r²SCAN on HSE06 geometries gives interstitial boron (Bᵢ) in diamond cubic Si (charge 0, spin 1/2, about Cs symmetry, nucleus: Si with 4 Si at 2.33 to 2.36 Å, 3.26 Å from the atom with the most spin) (remark: this charge is never the stable one) an integrated spin magnetization in the atom's Voronoi volume of 0.138 electrons.